Computed values

In3Ga3As5Sb (Cm) was studied in DFT (PBE), where its ΔH_f equals -0.2 eV atom⁻¹.
ordered Sn₀.₅Ge₀.₅C₇ (P4̄m2, #115) ((001) plane strained biaxially by +1%) was studied in MACE-MPA-0 (machine-learned potential), where its average volume per atom equals 7 Å3/atom.